Calculated properties

Q: What does RPBE on rescaled r²SCAN geometries give for I migration by the interstitial mechanism in TiSi2 (space group Fddd) (at rest I takes a site of Si and pushes that atom out, with a the shortest axis and c the longest) (remark: not checked against measurements; the small cell strains the interstitial, raising its energy; the small cell strains the saddle, raising its energy; one hop wasn't confirmed by a DFT saddle, so a barrier may be higher; by separate channels that join only at a higher energy)?
A: The migration energy Em within the (010) plane excluding ZPE is 2.72 eV and the diffusion barrier in the (010) plane with r2SCAN zero-point correction is 2.71 eV.

Q: What does DFT-r2SCAN give for C hopping between interstitial positions in orthorhombic ZrSi₂ (zirconium silicide) (space group Cmcm, orthorhombic) (remark: not checked against measurements; the barrier within one plane is at rougher settings; one hop wasn't confirmed by a DFT saddle, so a barrier may be higher)?
A: The migration energy Em within the (010) plane excluding ZPE is 1.21 eV and the Em in the (010) plane (incl. ZPE) is 1.17 eV.